DFT results

When ordered Rb0.75K0.25Te in P-6m2, No. 187 is calculated with DFT-HSE06, the computed minimum direct band gap is 1.10 eV.
When NaLi2Bi in Fm-3m is calculated with DFT-HSE06, the computed minimum direct band gap is 1.13 eV.
We ran DFT-HSE06 on FeTaP in F-43m, No. 216 and found that its computed minimum direct band gap is 2.45 eV.
We ran r2SCAN+rVV10 on Sr2GaGeN in P21/m and found that its computed minimum direct band gap is 0.86 eV.